First-principles data

With r2SCAN, we obtain for Y4SiO8 [No. 12] (at 1.5 GPa) a density of 4.832 g/cm^3, an average nearest-neighbour interatomic distance of 2.021 Å and a mean first-shell distance ⟨R⟩ for the Y site of 2.257 Å.
With LDA, we obtain for intermetallic PtCu [No. 156] an atomic volume of 13.2 Å3/atom.
Calculations on tantalum titanium ruthenium silicide (TaTi2RuSi4) [No. 47] with PBEsol yield an atomic volume of 14.2 Å3/atom.
Calculations on Ba2InNbO6 [P4/mmm] with revPBE yield a harmonic average of the effective mass of holes over crystal directions of 0.661 m0.
Calculations on intermetallic CuIn [No. 123] with PBEsol+D3(BJ) yield an atomic volume of 15.9 Å3/atom.
With PBEsol, we obtain for PbZnS2 [P-4m2] (remark: doubtful: the cell is unstable against strain in DFT) a second-order elastic constant C11 of 70.18 GPa, a second-order elastic constant C12 of 30.63 GPa, a second-order elastic constant C13 of 50.40 GPa, a second-order elastic constant C33 of 88.07 GPa and a second-order elastic constant C44 of -35.99 GPa.
With LDA, we obtain for L12 InMg3 an atomic volume of 21.4 Å3/atom.
Calculations on MgSnS2 [P4/nmm] with rVV10 yield a frequency of the lowest Γ-point optical mode (negative values denote imaginary frequencies) of -83.95 cm⁻¹.
With r2SCAN, we obtain for AlIn2P2Sb [No. 44] an effective mass of electrons of 0.10 m0.
With PBEsol, we obtain for ordered Si0.5Ge2.5N4 [No. 166] an effective mass of electrons of 0.40 m0.
Calculations on copper bismuth oxide (CuBiO2) [No. 156] (at 8 GPa) with PBE+D3 yield an atomic volume of 15.0 Å3/atom.
Calculations on molybdenum antimonide (MoSb) [No. 187] with PBE yield a ρ × λ (directional average) of 15.08 10⁻¹⁶ Ω m², a product of resistivity and electron mean free path in the ab plane of 15.47 10⁻¹⁶ Ω m², a ρλ along the c-axis of 14.36 10⁻¹⁶ Ω m², a Poisson's ratio (Hill) of 0.278, a polycrystalline longitudinal sound velocity of 5.138 km s⁻¹ and a transverse elastic wave velocity in the polycrystal of 2.848 km s⁻¹.